trigonal Au<sub>2</sub>Rb<sub>3</sub>I (P-3m1) by r²SCAN+rVV10 → theoretical band gap 2.89 eV
S2O3Cl4 (P3) by rev-vdW-DF2 → formation energy -0.63 eV per atom
triclinic LiNiSO<sub>5</sub>H (P-1) by r²SCAN+U → density 3.37 g/cm³, energy above competing phases 18 meV/atom
hexagonal Ga<sub>3</sub>Ir<sub>2</sub>OsLa<sub>3</sub> (P-62m) by r2SCAN → bulk modulus 91 GPa
cubic IrRuMnTi (F-43m) by r²SCAN+rVV10 → theoretical band gap 0.00 eV
monoclinic ZnLi<sub>2</sub>O<sub>2</sub> (Cc) by r2SCAN → density 3.96 g/cm³, energy above competing phases 57 meV/atom, cohesive energy 3.87 eV/atom
ZnCr2O4 (Fd-3m) by r²SCAN+U, fully quasi-harmonic → mean linear thermal expansion at 300 K in the full quasi-harmonic approximation by r2SCAN+U 5.1 10⁻⁶/K; vs observed: linear thermal expansion coefficient = 8.72 10⁻⁶/K (spinel)
UAu2Bi7 (P-3m1) by r2SCAN → formation energy -0.11 eV per atom
trigonal Sn<sub>2</sub>La<sub>4</sub>BrCl<sub>3</sub> (P3m1) by HSE06 → theoretical least direct gap 0.86 eV
orthorhombic Cr<sub>2</sub>ScO<sub>3</sub>Cl<sub>3</sub> (Pmmn) by r²SCAN+rVV10 → volume 16.7 Å³ per atom
orthorhombic Rb<sub>2</sub>BaO<sub>4</sub> (Fddd) by r2SCAN → density 3.73 g/cm³, cohesive energy 3.64 eV/atom
rhombohedral IrOs<sub>2</sub>Nb (R-3m), spin polarization neglected by r2SCAN → theoretical band gap 0.00 eV